With r²SCAN, we obtain for an O atom (bonded to 2 In and 2 Zn; 3.09 Å from the defect) at an O vacancy (charge 0; the missing O was bonded to 2 In and 1 Ga; nearest metals Ga at 1.5 Å, In at 1.8 Å, In at 2.4 Å, Zn at 3.2 Å and Zn at 3.2 Å) in amorphous InGaZnO4 (cooled at 3 K/ps) (remark: not checked against measurements; a learned potential made the glass; with the core hole its sign may differ) an O 1s binding energy shift in the initial-state approximation, relative to the O mean in the pristine film of 0.15 eV and an initial-state ΔBE(O 1s) vs. the same atom without the defect of -0.22 eV.